Computed values

We ran r2SCAN on SrPdCuP2 (I-4m2) and found that its 400–700 nm absorption cross section per volume of a sphere in water in the small-particle limit is 14 μm²/μm³ and its 700–1350 nm absorption cross section per volume of a sphere in water in the small-particle limit is 10 μm²/μm³.